DFT results

Calculations on a Ga atom (bonded to 5 O; 3.90 Å from the defect) at an O vacancy holding one H (charge -1; as H on metal; the missing O was bonded to 3 Ga; nearest metals Ga at 1.6 Å, In at 2.2 Å, Ga at 2.3 Å, Ga at 2.9 Å and Ga at 3.4 Å) in amorphous oxide of In and Ga in the atomic ratio 1:2 with LAK on r2SCAN geometries (remark: such values missed their lab check; a learned potential made the glass; metals trap two of the electrons, and in HSE06 such forms are almost never as stable as charge +1) yield a nuclear quadrupole coupling constant C_Q of ⁷¹Ga of 13.7 MHz.
With HSE06 on r2SCAN geometries, we obtain for a Ga atom (bonded to 4 O; 3.72 Å from the defect) at an O vacancy holding one H (charge +1; as H on metal; the missing O was bonded to 1 In, 1 Ga and 1 Zn; nearest metals Ga at 1.8 Å, Zn at 2.3 Å, In at 2.6 Å, Ga at 3.2 Å and Zn at 3.3 Å) in amorphous InGaZnO_x (In/Ga/Zn molar ratio 1/2/1) (remark: such values missed their lab check; a learned potential made the glass; the sign means little, as η is near 1) a nuclear quadrupole coupling constant C_Q of ⁷¹Ga of 26.7 MHz.
Calculations on a Ga atom (bonded to 4 O; 3.81 Å from the defect) at an O vacancy (charge 0; the missing O was bonded to 2 In and 1 Ga; nearest metals Ga at 1.6 Å, In at 2.0 Å, In at 2.3 Å, In at 3.6 Å and In at 3.7 Å) in amorphous In-Ga oxide (In:Ga = 1:1) with HSE06 on r2SCAN geometries (remark: such values missed their lab check; a learned potential made the glass; the sign means little, as η is near 1) yield a nuclear quadrupole coupling constant C_Q of ⁷¹Ga of -19.2 MHz.
Calculations on a Ga atom (bonded to 4 O; 3.87 Å from the defect) at an O vacancy (charge +2; the missing O was bonded to 1 Ga and 2 Zn; nearest metals Zn at 1.9 Å, Ga at 2.2 Å, Zn at 2.6 Å, Ga at 3.2 Å and Ga at 3.9 Å) in amorphous oxide of Ga and Zn in the atomic ratio 1:2 with HSE06 on r2SCAN geometries (remark: such values missed their lab check; a learned potential made the glass; includes a lasting rearrangement of the glass; the sign means little, as η is near 1) yield a nuclear quadrupole coupling constant C_Q of ⁷¹Ga of 18.9 MHz.
Calculations on a Ga atom (bonded to 4 O; 3.98 Å from the defect) at interstitial H (charge -1; as a hydroxyl; nearest metals Zn at 2.3 Å, Ga at 2.3 Å, Ga at 2.4 Å, Ga at 2.7 Å and Ga at 3.0 Å) in amorphous oxide of Ga and Zn in the atomic ratio 5:1 with HSE06 on r2SCAN geometries (remark: such values missed their lab check; a learned potential made the glass; metals trap two of the electrons; includes a lasting rearrangement of the glass) yield a nuclear quadrupole coupling constant C_Q of ⁷¹Ga of -19.7 MHz.
With r2SCAN, we obtain for a Ga atom (with a share of the trapped electrons; neighbours O at 1.88, 1.97, 1.97 and 2.19 Å; nearest metal Ga at 2.41 Å; 3.28 Å from the defect) at interstitial H (charge -1; as a hydroxyl; nearest metals Ga at 2.4 Å, Ga at 2.5 Å, Ga at 2.7 Å, Ga at 3.3 Å and Ga at 3.3 Å) in amorphous Ga$_{2}$O$_{3}$ (a-Ga$_{2}$O$_{3}$) (remark: such values missed their lab check; a learned potential made the glass; metals trap two of the electrons; includes a lasting rearrangement of the glass) a nuclear quadrupole coupling constant C_Q of ⁷¹Ga of -27.3 MHz and an electric field gradient asymmetry parameter of 0.37.
Calculations on a Ga atom (bonded to 4 O; 3.94 Å from the defect) at interstitial H (charge -1; as H on metal; nearest metals In at 1.7 Å, Ga at 2.3 Å, Ga at 2.7 Å, Ga at 2.9 Å and Ga at 3.0 Å) in amorphous oxide of In and Ga in the atomic ratio 1:5 with HSE06 on r2SCAN geometries (remark: such values missed their lab check; a learned potential made the glass; usually not the lowest form at this charge; includes a lasting rearrangement of the glass) yield a nuclear quadrupole coupling constant C_Q of ⁷¹Ga of -15.2 MHz.
Calculations on a Ga atom (bonded to 4 O; 2.92 Å from the defect) at an O vacancy (charge +2; the missing O was bonded to 1 In, 1 Ga and 1 Zn; nearest metals Ga at 2.4 Å, Zn at 2.6 Å, In at 2.6 Å, Ga at 2.8 Å and Ga at 2.9 Å) in amorphous InGaZnO_x (In/Ga/Zn molar ratio 1/4/1) with HSE06 on r2SCAN geometries (remark: such values missed their lab check; a learned potential made the glass) yield a nuclear quadrupole coupling constant C_Q of ⁷¹Ga of -26.0 MHz.
With HSE06 on r2SCAN geometries, we obtain for a Ga atom (bonded to 4 O at 1.83 to 1.88 Å) (the higher in coupling of 2 such) in amorphous Ga-Zn oxide (Ga:Zn = 2:1) (defect-free, quenched sample 8) (remark: such values missed their lab check; a learned potential made the glass) a nuclear quadrupole coupling constant C_Q of ⁷¹Ga of 15.4 MHz.
With HSE06 on r2SCAN geometries, we obtain for a Ga atom (bonded to 5 O at 1.85 to 2.03 Å) (the higher in coupling of 2 such) in amorphous InGaZnO$_{4}$ quenched at 3 K/ps (defect-free, quenched sample 6) (remark: such values missed their lab check; a learned potential made the glass; the sign means little, as η is near 1) a nuclear quadrupole coupling constant C_Q of ⁷¹Ga of -16.8 MHz.
Calculations on a Ga atom (neighbours O at 1.81, 1.84 and 1.85 Å; H at 1.69 Å; nearest metal Zn at 2.87 Å; 1.69 Å from the defect) at an O vacancy with one H 3.4 Å away (charge -1; as H on metal; the missing O was bonded to 1 Ga and 3 Zn; the metals nearest to the vacant site are Zn at 1.5 Å, Ga at 1.6 Å, Zn at 2.8 Å, Zn at 3.3 Å and Zn at 3.4 Å) in amorphous InGaZnO_x (In/Ga/Zn molar ratio 1/1/2) with r2SCAN (remark: such values missed their lab check; a learned potential made the glass; metals trap two of the electrons, and in HSE06 such forms are almost never as stable as charge +1; the sign means little, as η is near 1) yield a nuclear quadrupole coupling constant C_Q of ⁷¹Ga of -16.2 MHz and an electric field gradient asymmetry parameter of 0.89.
Calculations on a Ga atom (bonded to 5 O; 3.31 Å from the defect) at interstitial H (charge +1; as a hydroxyl; nearest metals Ga at 2.3 Å, Ga at 2.5 Å, Ga at 2.5 Å, Ga at 2.9 Å and Zn at 3.0 Å) in amorphous In-Ga-Zn oxide (In:Ga:Zn = 2:3:1) with LAK on r2SCAN geometries (remark: such values missed their lab check; a learned potential made the glass; includes a lasting rearrangement of the glass) yield a nuclear quadrupole coupling constant C_Q of ⁷¹Ga of -14.7 MHz.
Calculations on a Ga atom (bonded to 4 O at 1.82 to 1.88 Å) (the lower in coupling of 2 such) in amorphous oxide of Ga and Zn in the atomic ratio 1:1 (defect-free, quenched sample 7) with HSE06 on r2SCAN geometries (remark: such values missed their lab check; a learned potential made the glass) yield a nuclear quadrupole coupling constant C_Q of ⁷¹Ga of -14.3 MHz.
With HSE06 on r2SCAN geometries, we obtain for a Ga atom (bonded to 5 O; 3.35 Å from the defect) at an O vacancy holding two H (charge 0; as two H on metals; the missing O was bonded to 2 In and 2 Ga; nearest metals Ga at 2.0 Å, Ga at 2.0 Å, In at 2.6 Å, In at 2.6 Å and Ga at 3.5 Å) in amorphous oxide of In and Ga in the atomic ratio 2:1 (remark: such values missed their lab check; a learned potential made the glass) a nuclear quadrupole coupling constant C_Q of ⁷¹Ga of -24.2 MHz.